First-principles data

Calculations on a Ca-for-Ga substitution (Ca<sub>Ga</sub>) in wurtzite gallium nitride (charge +1, spin 1, about Cs symmetry, nucleus: Ca with 4 N at 2.19 to 2.26 Å, part of the defect, 2.26 Å from the atom with the most spin) with hybrid DFT (HSE06) (remark: the isotropic part lacks core polarization) yield a smallest-magnitude principal value of the ⁴³Ca hyperfine tensor of -10.0 MHz, a ⁴³Ca principal hyperfine constant A<sub>2</sub> (middle in magnitude) of -16.5 MHz and a largest-magnitude principal value of the ⁴³Ca hyperfine tensor of -21.6 MHz.